- ferroelectric orthorhombic hafnium dioxide, Sr_Hf–Ta_Hf complex, charge -2, spin 1/2, about C1 symmetry, nucleus: Hf with 7 O at 2.04 to 2.26 Å, 3.46 Å from the atom with the most spin: r2SCAN on HSE06 geometries (remark: hardly checked against measurements for such a metal; the electron may be partly the host's own; the isotropic part lacks core polarization) Hf-177 isotropic HFCC 8.67 MHz, dipolar ¹⁷⁷Hf hyperfine coupling constant T (A∥ = a_iso + 2T) 0.33 MHz
- the gas-phase protolysis Nb(CH3)3Cl2 + CH3OH → Nb(CH3O)(CH3)2Cl2 + CH4: ωB97X-D3(BJ) S(products) − S(reactants) at 298 K and 1 bar -20.6 J/(mol K), ZPE contribution to the enthalpy of reaction 2.6 kJ mol⁻¹
- wurtzite aluminum nitride in P6_3mc, #186, point defect Cd_Al, charge +1, spin 1, about C1 symmetry, nucleus: N with 3 Al at 1.85 to 1.90 Å and 1 Cd at 2.11 Å, 3.47 Å from the atom with the most spin: DD-PBE0 on HSE06 geometries ¹⁴N Fermi contact hyperfine constant 3.47 MHz, axial part b of the ¹⁴N hyperfine interaction (A∥ = a_iso + 2b) 7.15 MHz, e²Qq/h (¹⁴N) 3.18 MHz, atomic spin population (Voronoi partitioning) 0.304 electrons
- β-Si3N4(0001) with NH2 and NH coverages of 6.0 and 6.0 nm⁻², band of the antisymmetric Hf-N stretch of N bonded to two C and Hf (mixed with the rock of CH3 bonded to N; one mode per cell) at the reacting site after the step N-H* + Hf(NMe2)4 → N-Hf(NMe2)3* + HNMe2, supercell cross-section 1.5 nm²: rev-vdW-DF2 (remark: not checked against measurements; the product may have lower forms; less sure, as it couples to atoms that were held) I_IR per cell (E ⊥ surface) 6.9 km/mol
- cubic boron arsenide, point defect Ca_i, in the most stable geometry along its diffusion pathway: r2SCAN (remark: not checked against measurements) one third of the trace of the isotropic elastic dipole tensor, Tr(P)/3, in the +2 charge state with the Fermi energy at the valence-band edge (positive if the defect expands the lattice) 26.0 eV
- amorphous Ga-Zn oxide (Ga:Zn = 1:1), O atom (bonded to 2 Ga and 1 Zn; 3.14 Å from the defect) at an O vacancy holding one H (charge -1; as H on metal; the missing O was bonded to 2 Ga and 1 Zn; nearest metals Ga at 1.2 Å, Ga at 1.8 Å, Zn at 2.1 Å, Ga at 3.4 Å and Ga at 3.7 Å): r2SCAN (remark: not checked against measurements; a learned potential made the glass; metals trap two of the electrons; without the cell's charged background, about 0.2 eV higher per unit of positive charge; with the core hole its sign may differ) initial-state O 1s binding energy relative to the average for oxygen in the defect-free film 0.28 eV, defect-induced initial-state shift in the O 1s binding energy of the same atom 0.20 eV
- platinum dialuminide (PtAl2) in Fm-3m, #225, Ar_i migration, resting state Ar_Pt plus kicked-out Pt, rate-limiting saddle of three-dimensional migration, CN = 2 Pt + 4 Al, off-lattice host Al: r2SCAN partial charge on argon from Bader analysis -0.08 e, QTAIM atomic basin volume of Ar 18.7 Å^3
- the gas-phase dissociation AlCl2(iPr-amd)⁺ → AlCl2⁺ + iPr-amd, iPr-amd: N,N'-diisopropylacetamidinato: ωB97M-V//ωB97X-D3(BJ) (remark: not checked against measurements) energy of dissociation at 0 K 5.18 eV
- HBr-adsorbed Si(100) (θ = 6.8 HBr/nm², clean starting surface: p(2×2), buckled dimers), 1.18 nm^2 surface supercell: r2SCAN+rVV10 (remark: a rebuilt layer, which a real surface needn't reach; this method missed its lab check on level shifts) VBM of the upper half of the slab vs. vacuum -5.95 eV, LUMO level of the upper half of the slab relative to vacuum -4.33 eV
- Sn(NMe2)4 adsorbed on hydroxylated rutile SnO2(110), with 4.7 terminal OH and 4.7 bridging OH per nm², coverage 0.78 per nm², reacted: SnC8H25N4 (with H from the surface, on O): rev-vdW-DF2//r2SCAN+rVV10 (remark: not checked against measurements; depends on the slab's thickness; other products may be lower) ΔE_ads, reactive, from the gas phase (exothermic < 0) -1.63 eV
- amorphous InGaZnO4 (cooled at 270 K/ps), O atom (bonded to 2 In and 1 Ga; 3.46 Å from the defect) at an O vacancy with one H 3.5 Å away (charge -1; as H on metal; the missing O was bonded to 1 In and 3 Zn; the metals nearest to the vacant site are In at 1.6 Å, In at 1.8 Å, Zn at 2.0 Å, Zn at 3.6 Å and In at 3.9 Å): r2SCAN (remark: such values missed their lab check; a learned potential made the glass; metals trap two of the electrons, and in HSE06 such forms are almost never as stable as charge +1; includes a lasting rearrangement of the glass) NQCC C_Q for ¹⁷O 4.62 MHz, asymmetry parameter of the nuclear quadrupole interaction 0.49
- bare TiN(100), surface Ti atom (bonded to 5 N and H, and to Si of the adsorbate; 0.1 Å below the adsorbate-free surface's top heavy atom) beside the adsorbed product of the step SiH3(NiPr2) → SiH3* + NiPr2*, coverage 0.86 per nm²: r2SCAN on r2SCAN+rVV10 geometries (remark: the product may have lower forms) initial-state Bader charge of Ti (no core hole) 1.83 e, Bader charge on Ti in the core-hole state, including the charge of the hole 1.45 e
- reaction Ta((CH3)3CN)(HN(CH3)2)(N(CH3)2)N* → Ta((CH3)3CN)(N(CH3)2)N* + HN(CH3)2* on N-terminated ε-TaN(10-11): optB88-vdW//rev-vdW-DF2 (remark: this method puts whole depositions too far uphill) reaction energy for separately adsorbed reactants and products -0.78 eV
- hydrogenated amorphous silicon carbonitride (SiCN:H) with 21% H (modelled as Si46N32C26H28), one Kr atom, at one cell's bottleneck, in a ring of 10 Si, 7 C and 3 N atoms, centred 1.73 Å from the nearest atom of the undisturbed glass, closest contact Kr to H 2.34 Å: r2SCAN on r2SCAN+rVV10 geometries (remark: not checked against measurements; the glass is a bond-switching model; counted from a lower form of the glass) bottleneck energy of the easiest diffusion path through the glass, relative to the most stable site 1.40 eV
- gaseous TaCl4(NiPr2), name: tetrachloro(diisopropylamido)tantalum: G0W0@ωB97X-D3(BJ)//ωB97X-D3(BJ) (remark: not checked against measurements) vertical ionization energy from occupied level 7 (counted from the HOMO, degenerate levels as one) 12.3 eV, vertical ionization energy from occupied level 8 (counted from the HOMO, degenerate levels as one) 12.8 eV, vertical ionization energy from occupied level 9 (counted from the HOMO, degenerate levels as one) 12.8 eV, vertical ionization energy from occupied level 10 (counted from the HOMO, degenerate levels as one) 12.9 eV, vertical ionization energy from occupied level 11 (counted from the HOMO, degenerate levels as one) 13.2 eV, vertical ionization energy from occupied level 12 (counted from the HOMO, degenerate levels as one) 13.2 eV
- hydroxylated α-cristobalite SiO2(101) with 4.9 single silanols per nm², reaction O-AlEt2* + OH → O-AlEt(OH)* + Et (ligand's substitution by a radical; following O-H* + AlEt3 → O-AlEt2* + C2H6; the grafted Al is bonded to one O and one OH of the surface), periodic surface cell, 1.63 nm²: r2SCAN+rVV10 (remark: not checked against measurements) energy change on going from the separated reactants to the separated products -2.55 eV, reaction energy from separated reactants to separated products, best site found -2.77 eV, reaction energy from separated reactants to adsorbed products, before desorption -2.87 eV, desorption energy E_des (gaseous product) 0.32 eV